Computed values

crystal  symmetry  theory  remark  energy relative to the composition-weighted average of InAl<sub>3</sub>Sb<sub>4</sub> and InGa<sub>3</sub>Sb<sub>4</sub> in their I-42m forms [meV atom⁻¹]
InAlGa2Sb4  #82  hybrid DFT (HSE06)  doubtful: it includes the strain energy of another functional's geometry  0.725